DFT-r2SCAN run on rubidium technetium nitride RbTcN2 (space group #64) finished: density ρ = 4.52 g/cm^3, E_compound − E_competing phases = -64 meV per atom, E_coh = 4.47 eV atom⁻¹, density of states at the Fermi level = 0.15 per eV per atom
DFT-r2SCAN run on LiAs3O8 (space group Cmmm) finished: density ρ = 5.47 g/cm^3, E_compound − E_competing phases = 76 meV per atom, E_coh = 4.09 eV atom⁻¹
OFR2 run on ErPtGa5 (space group P4/mmm) finished: density ρ = 9.46 g/cm^3, density of states at the Fermi level = 0.35 per eV per atom
DFT-r2SCAN run on potassium sodium nickel hydride K2NaNi3H9 (space group #166) finished: density ρ = 3.07 g/cm^3, E_compound − E_competing phases = 42 meV per atom, E_coh = 2.73 eV atom⁻¹
DFT-PBEsol run on Li-Nb compound LiNb3 (space group #123) finished: density ρ = 6.65 g/cm^3, E_compound − E_competing phases = 86 meV per atom, density of states at the Fermi level = 1.18 per eV per atom
DFT-r2SCAN run on ScRu3C (space group Pm-3m) finished: density ρ = 8.96 g/cm^3, E_compound − E_competing phases = -8 meV per atom, E_coh = 6.41 eV atom⁻¹, density of states at the Fermi level = 0.46 per eV per atom
DFT-r2SCAN run on Rb3B3C12N3H2 (space group #150) finished: density ρ = 2.57 g/cm^3, E_compound − E_competing phases = 19 meV per atom, E_coh = 6.12 eV atom⁻¹, density of states at the Fermi level = 0.12 per eV per atom
DFT-r2SCAN run on iron tantalum tungsten oxide Fe2TaW3O12 (space group #2) finished: density ρ = 8.11 g/cm^3, E_compound − E_competing phases = 115 meV per atom, E_coh = 6.31 eV atom⁻¹, density of states at the Fermi level = 0.35 per eV per atom